Tl in P63/mmc, +1% biaxial strain in the (0001) plane, other dimensions held / GGA-PBEsol (remark: doubtful: the k-mesh, or the interpolation on it, may be too coarse; without LO-TO splitting) / highest zone-center phonon frequency: 85 cm-1